Task: estimate the Kwant, on bands from HSE06 with spin-orbit coupling result for calcium magnesium sulfide (CaMgS₂) (R3̄m, #166) (remark: or more, for an indirect gap, without phonons).
Answer: tunneling resistance-area product (RA) at zero bias 5 log₁₀ of Ω cm²